TiN (space group Fm-3m, #225), Au diffusing by the vacancy mechanism, substituting for N, as a complex with a vacant N site by r²SCAN → Au magnetic moment in the lowest-energy configuration 0.0 Bohr magnetons, defect-induced volume change upon relaxation, lowest-energy state 16.9 Å³, shortest Au–Ti interatomic distance in the most stable configuration 2.39 angstrom, shortest Au–N interatomic distance in the most stable configuration 3.01 angstrom